{"formula": "monoclinic HfO2", "sg": "P21/c", "case": "S on O's site next to interstitial H, charge -1, on the O site with 3 Hf at 2.04 to 2.14 Å, atom: S with 5 Hf at 2.38 to 3.14 Å and 9 O at 2.62 to 3.07 Å, part of the defect", "xc": "PBEsol ΔSCF on r2SCAN geometries", "remark": "such values missed their lab check, which had only other elements", "core-level S 2p binding-energy shift (relative to S on O's site at charge 0) [eV]": -0.18}
{"formula": "2H-molybdenum disulfide", "sg": "P63/mmc, no. 194", "case": "hydrogen interstitial defect complexed with sulfur-site chlorine, 2H polytype, at the measured lattice, charge 0, atom: S with 3 Mo at 2.38 to 2.42 Å, 3.7 Å from the defect", "xc": "r2SCAN ΔSCF", "remark": "such values missed their lab check, which had only other elements", "core-level S 2p binding-energy shift (relative to the perfect crystal) [eV]": -0.18, "initial-state part of the S 2p shift (relative to the perfect crystal) [eV]": -0.16, "final-state (screening) part of the S 2p shift (relative to the perfect crystal) [eV]": -0.02}
{"formula": "wurtzite zinc oxide", "case": "hydrogen interstitial defect complexed with oxygen-site sulfur, charge +1, atom: S with 4 Zn at 2.22 to 2.31 Å, part of the defect", "xc": "PBEsol ΔSCF on r2SCAN geometries", "remark": "such values missed their lab check, which had only other elements", "core-level S 2p binding-energy shift (relative to S on O's site at charge 0) [eV]": 0.67}
{"formula": "tungstenite (tungsten disulfide)", "sg": "P63/mmc, no. 194", "case": "sulfur-site carbon, 2H polytype, at the measured lattice, charge -2, atom: S with 3 W at 2.42 to 2.43 Å and 1 C at 2.80 Å, 2.8 Å from the defect", "xc": "PBEsol ΔSCF on r2SCAN geometries", "remark": "such values missed their lab check, which had only other elements", "core-level S 2p binding-energy shift (relative to the perfect crystal) [eV]": -1.19}
{"formula": "diamond cubic silicon", "sg": "Fd-3m, no. 227", "case": "oxygen interstitial defect complexed with sulfur on a lattice site, charge 0, atom: S with 3 Si at 2.20 to 2.65 Å and 1 O at 2.65 Å, part of the defect", "xc": "r2SCAN ΔSCF", "remark": "such values missed their lab check, which had only other elements; one k-point can split like atoms by about 0.3 eV; less sure, as charge may have moved towards the hole", "core-level S 2p binding-energy shift (relative to S on Si's site at charge 0) [eV]": -0.87, "final-state (screening) part of the S 2p shift (relative to S on Si's site at charge 0) [eV]": 0.35}
{"formula": "low quartz (silica)", "case": "silicon-site vacancy complexed with oxygen-site sulfur, charge +2, atom: S with 3 O at 1.54 to 1.57 Å, part of the defect", "xc": "HSE06 ΔSCF on r2SCAN geometries", "remark": "such values missed their lab check, which had only other elements; an unsure alignment", "core-level S 2p binding-energy shift (relative to S on O's site at charge 0) [eV]": 8.66}
{"formula": "wurtzite aluminum nitride", "case": "nitrogen-site sulfur complexed with nitrogen-site oxygen, charge 0, atom: S with 4 Al at 2.19 to 2.37 Å and 1 O at 2.71 Å, part of the defect", "xc": "PBEsol ΔSCF on r2SCAN geometries", "remark": "such values missed their lab check, which had only other elements", "core-level S 2p binding-energy shift (relative to S on N's site at charge +1) [eV]": -0.78}
{"formula": "amorphous Al2O3 film on a monolayer of MoS2", "case": "S atom (bonded to 1 O at 1.53 Å and 3 Mo at 2.37 to 2.39 Å; 1.5 Å from the defect's centre; 1.3 Å into the monolayer MoS2 from the interface) at an O dangling bond (backed by one Al) (charge +1; 0.2 Å into the amorphous Al2O3 from the interface) in a stack", "xc": "PBEsol ΔSCF on HSE06+D3(BJ) geometries", "remark": "atoms' shifts narrowly missed their lab check; one small model of the interface; atoms move off their sites", "core-level S 2p binding-energy shift (relative to the same atom without the defect) [eV]": 2.61, "initial-state part of the S 2p shift (relative to the same atom without the defect) [eV]": 2.49, "final-state (screening) part of the S 2p shift (relative to the same atom without the defect) [eV]": 0.12}